When CaSiSe3 (space group P21/c) is calculated with r²SCAN+rVV10, the mh at 4° to [001] is 1.2 mₑ, the mh* along b is 2.4 mₑ and the hole effective mass at 4° from the normal to the bc plane is 3.5 mₑ.